r2SCAN+U+rVV10 run on ZnMn2MoO6 (R3) finished: bulk modulus = 94 GPa
r2SCAN meta-GGA run on Mn2Mg2GeSi (P4mm, tetragonal) finished: bulk modulus = 69 GPa
r2SCAN meta-GGA run on Fe8Nb3Sc (P3m1, trigonal) finished: bulk modulus = 149 GPa
r2SCAN+U run on Li2MnNb2O5 (R3m) finished: bulk modulus = 153 GPa
r2SCAN meta-GGA run on CuMn2Cr2VS8 (Imm2) finished: bulk modulus = 89 GPa
DFT (PBEsol) run on Ga2Cu2TiMgLi2 (P-4m2, tetragonal) finished: bulk modulus = 90 GPa
r2SCAN meta-GGA run on ZnNi7Mn4 (P4mm, tetragonal) finished: bulk modulus = 167 GPa
r2SCAN meta-GGA run on Ta7Ba8O24 (P3m1, trigonal) finished: bulk modulus = 130 GPa